First-principles data

r2SCAN+rVV10 predicts that BaLaAgSe3 in Cmcm has a net magnetization of 0.00 μ_B/atom.
HSEsol gives Zn4Cd8Mg3SrTe16 in I-4, No. 82 a net magnetization of 0.00 μ_B/atom.
r²SCAN predicts that SrIr in Cmcm has a net magnetization of 0.00 μ_B/atom.
PBE0 gives Ga15CoSi16O48 in P31m, No. 157 (remark: the magnetic order is undecided) a net magnetization of 0.03 μ_B/atom.
r²SCAN gives RbAuSeS2 in C2/c a net magnetization of 0.00 μ_B/atom.
r²SCAN gives Lu24CaSr11O48 in Imm2, No. 44 a net magnetization of 0.00 μ_B/atom.
r2SCAN+rVV10 gives Y4BS3 in Cmmm, No. 65 a net magnetization of 0.00 μ_B/atom.
r²SCAN gives La2Au12Ga7 in P-6 a net magnetization of 0.00 μ_B/atom.